Computed values

* Hf3TaS2Te3Se3 in Pm: HISS+SOC (remark: doubtful: it includes the strain energy of another functional's geometry) ΔE_mix vs. P2/m Hf3TaS2Se6 and P2/m Hf3TaS2Te6 10.29 meV per atom